DFT results

According to DFT (LDA), SnHfO3 [R-3, no. 148] has a reciprocal of the direction-averaged inverse hole effective mass of 0.573 m₀.
According to DFT-PBEsol, SiO2 [I4_1/amd, no. 141] (remark: doubtful) has a reciprocal of the direction-averaged inverse hole effective mass of 2.459 m₀.